Calculations on Zn₂Al₂InMnS₈ (space group C2/m) with BLYP (remark: doubtful: it includes the strain energy of another functional's geometry) yield an energy of mixing from Zn2In3MnS8 and Zn2Al3MnS8 in the R-3m structure of 12.59 meV/atom.